First-principles data

Formula	Space group	Method	Wavelength (dip in reflectance) [nm]	Reflectance (dip in reflectance) [%]
Ir4Cu2B3	Amm2	r²SCAN	620	46